Calculated properties

crystal & space group & system & method & result \\
\hline
CoNi2 & - & (001)-oriented slab, thickness ≈ 12 Å, indexed as {111} in the underlying cubic cell & GGA-PBEsol & electronic density of states near the Fermi level (within about 0.2 eV) 1.197 states/eV per atom; spin polarisation near the Fermi level -72.00 %; highest spin moment of any atom 1.831 μ_B \\
NbCu2 & P6/mmm & - & N12 & electronic density of states near the Fermi level (within about 0.2 eV) 0.315 states/eV per atom; average Fermi velocity 5.262 10⁵ m/s \\
Hf2Zn3 & Cmcm, no. 63 & (001) surface, t_film = 6.3 Å & GGA-PBEsol & electronic density of states near the Fermi level (within about 0.2 eV) 1.041 states/eV per atom \\
SeSiY2 & R-3m, no. 166 & (11-20) surface, t_film = 10.1 Å & r2SCAN+rVV10 & electronic density of states near the Fermi level (within about 0.2 eV) 0.521 states/eV per atom \\
TeTi5 & Cmmm, no. 65 & (100) surface, t_film = 8.1 Å & r²SCAN & electronic density of states near the Fermi level (within about 0.2 eV) 1.389 states/eV per atom \\
AuCoCu4Sn6 & P-3m1, no. 164 & (10-10) surface, t_film = 3.5 Å & HISS & electronic density of states near the Fermi level (within about 0.2 eV) 0.315 states/eV per atom; spin polarisation near the Fermi level 14.63 % \\
Mo3Nb2Si10 & Fmmm, no. 69 & (001) surface, t_film = 11.4 Å & TM & electronic density of states near the Fermi level (within about 0.2 eV) 0.412 states/eV per atom \\
O6Pb2RuSr & P21/c, no. 14 & (001) surface, t_film = 8.3 Å & vdW-DF-cx & electronic density of states near the Fermi level (within about 0.2 eV) 0.361 states/eV per atom; spin polarisation near the Fermi level -12.84 %; highest spin moment of any atom 0.328 μ_B \\
AsC2GeZr4 & P-6m2, no. 187 & - & BEEF-vdW & electronic density of states near the Fermi level (within about 0.2 eV) 0.378 states/eV per atom \\
In4SnTe5 & I4/mmm, no. 139 & (110) surface, t_film = 12.4 Å & r²SCAN & electronic density of states near the Fermi level (within about 0.2 eV) 0.423 states/eV per atom \\
B4ReU & Cmmm, no. 65 & (010) surface, t_film = 13.9 Å & MS1 & electronic density of states near the Fermi level (within about 0.2 eV) 0.659 states/eV per atom \\
CoRuTa & P63/mmc, no. 194 & (10-10) surface, t_film = 10.9 Å & GGA-PBEsol & electronic density of states near the Fermi level (within about 0.2 eV) 0.627 states/eV per atom; spin polarisation near the Fermi level -12.51 %; highest spin moment of any atom 0.834 μ_B \\
ScRh2Si2 & I4/mmm & (100) surface, 3.9 Å film & MGGAC & electronic density of states near the Fermi level (within about 0.2 eV) 0.658 states/eV per atom \\
Ti2Cu3Al & Cmmm & (100) surface, 8.3 Å film & BEEF-vdW & electronic density of states near the Fermi level (within about 0.2 eV) 0.810 states/eV per atom; spin polarisation near the Fermi level 11.33 %; highest spin moment of any atom 0.889 μ_B \\
Au3Mn & I4/mmm, no. 139 & (100) surface, t_film = 6.0 Å & r²SCAN & electronic density of states near the Fermi level (within about 0.2 eV) 0.445 states/eV per atom; highest spin moment of any atom 4.556 μ_B \\
As2GeHf6 & P-62m, no. 189 & (10-10) surface, t_film = 18.7 Å & r²SCAN & electronic density of states near the Fermi level (within about 0.2 eV) 0.540 states/eV per atom \\
Nb5Ta4 & I4/mmm, no. 139 & (100) surface, t_film = 14.7 Å & r²SCAN & electronic density of states near the Fermi level (within about 0.2 eV) 0.965 states/eV per atom \\
GeNiTa & Pnma, no. 62 & (001) surface, t_film = 3.6 Å & r²SCAN & electronic density of states near the Fermi level (within about 0.2 eV) 0.745 states/eV per atom \\
Mn3N2 & R-3c & (0001) surface, 6.8 Å film & r²SCAN & electronic density of states near the Fermi level (within about 0.2 eV) 0.489 states/eV per atom; spin polarisation near the Fermi level 36.24 % \\
SSc4Te5 & C2/m, no. 12 & (100) surface, t_film = 8.4 Å & r²SCAN & electronic density of states near the Fermi level (within about 0.2 eV) 0.205 states/eV per atom \\
CsCl-type CaPd & Pm-3m & (110) surface, 14.7 Å film & vdW-DF-cx & electronic density of states near the Fermi level (within about 0.2 eV) 0.395 states/eV per atom \\
NbSbZr & I4/mmm, no. 139 & - & mBEEF & electronic density of states near the Fermi level (within about 0.2 eV) 0.557 states/eV per atom \\
B4RuU & Cmmm, no. 65 & (010) surface, t_film = 4.7 Å & GGA-PBEsol & electronic density of states near the Fermi level (within about 0.2 eV) 0.983 states/eV per atom \\
MoNb5 & Cmmm, no. 65 & (010) surface, t_film = 6.8 Å & GGA-PBEsol & electronic density of states near the Fermi level (within about 0.2 eV) 1.164 states/eV per atom \\
RuSi2Sr & - & (010)-oriented slab, ca. 8 Å thick, in the ordered crystal's own setting, outermost Ru sites occupied by Fe & GGA-PBEsol & electronic density of states near the Fermi level (within about 0.2 eV) 0.589 states/eV per atom; spin polarisation near the Fermi level -31.30 %; highest spin moment of any atom 1.609 μ_B \\
C2V3 & Cmcm, no. 63 & - & r2SCAN+rVV10 & electronic density of states near the Fermi level (within about 0.2 eV) 0.451 states/eV per atom \\
IrLa2MgO6 & P21/c, no. 14 & (010) surface, t_film = 5.6 Å & GGA-PBEsol & electronic density of states near the Fermi level (within about 0.2 eV) 0.438 states/eV per atom; spin polarisation near the Fermi level -82.48 %; highest spin moment of any atom 0.444 μ_B \\
CuHfPd2 & - & (100)-oriented slab, ~8 Å slab cut parallel to {110} of the tetragonal parent structure, with Ni occupying the outermost Cu sites & vdW-DF3-opt2 & electronic density of states near the Fermi level (within about 0.2 eV) 0.768 states/eV per atom \\
InTa4 & C2/m, no. 12 & (100) surface, t_film = 20.3 Å & HSE06 & electronic density of states near the Fermi level (within about 0.2 eV) 0.717 states/eV per atom \\
plutonium dodecaboride & Fm-3m, no. 225 & (001) surface, t_film = 11.1 Å & PBEsol+SOC & electronic density of states near the Fermi level (within about 0.2 eV) 0.362 states/eV per atom; highest spin moment of any atom 4.059 μ_B; largest orbital moment magnitude on any atom 1.485 μ_B \\
NSc2Sn2Ti2 & I4/mmm, no. 139 & (001) surface, t_film = 22.1 Å & r²SCAN & electronic density of states near the Fermi level (within about 0.2 eV) 0.715 states/eV per atom \\
Pt4Cu5Ge & P-1 & - & N12 & electronic density of states near the Fermi level (within about 0.2 eV) 0.305 states/eV per atom \\